Calculated properties

W_In in bixbyite In2O3 (space group Ia-3) (24d site, 6-fold O coordination, mean distance 2.19 Å) was studied in HSE (remark: a lower state may be missing), where its emission width at 300 K (hole capture at charge +2) equals 0.67 eV.
Within DD-RSH-CAM, Ru_i in macedonite (TiPbO3) (remark: a lower state may be missing; this method missed its lab check on levels) is found to have an emission width at 300 K (electron capture at charge +2) of 0.46 eV.
Within DD-RSH-CAM, Ta_Si in zinc-blende Ge0.5Si0.5 (space group F-43m) is found to have an emission width at 300 K (electron capture at charge +1) of 0.17 eV.
Within HSE, F_O in cubic Y2O3 (remark: a lower state may be missing; this method missed its lab check on levels) is found to have an emission width at 300 K (hole capture at charge 0) of 0.68 eV.
Ru_In in ordered In0.125Al0.875N (space group Cm) (ordered alloy) was studied in DD-RSH-CAM, where its emission width at 300 K (hole capture at charge 0) equals 0.62 eV.
Interstitial P in cristobalite-like GeSe2 (space group I-42d) was studied in DD-RSH-CAM (remark: a lower state may be missing; this method missed its lab check on levels), where its emission width at 300 K (electron capture at charge 0) equals 0.46 eV.
Within DD-RSH-CAM, Ru on B's site in zinc-blende BP (space group F-43m) is found to have an emission width at 300 K (hole capture at charge 0) of 0.34 eV.
Ru_i in wurtzite BeO (space group P6_3mc) was studied in DD-RSH-CAM (remark: a lower state may be missing; this method missed its lab check on levels), where its emission width at 300 K (hole capture at charge +1) equals 1.01 eV.
Cr_i in rutile TiO2 was studied in HSE (remark: a lower state may be missing; this method missed its lab check on levels), where its emission width at 300 K (electron capture at charge +4) equals 0.64 eV.
Within HSE, La_Y in Al3YN4 (space group Cm) (ordered alloy) is found to have an emission width at 300 K (electron capture at charge +1) of 0.61 eV.
Within DD-RSH-CAM, La_C in 4H-SiC (at the 2b Wyckoff position with 4 Si nearest neighbours, average distance 1.88 Å) (remark: this method missed its lab check on levels) is found to have an emission width at 300 K (hole capture at charge -1) of 0.35 eV.
Within HSE, Rh_Ga in β-Ga2O3 (4i lattice site, nearest-neighbour shell of 6 O atoms, mean separation 2.00 Å) is found to have an emission width at 300 K (electron capture at charge +1) of 0.63 eV.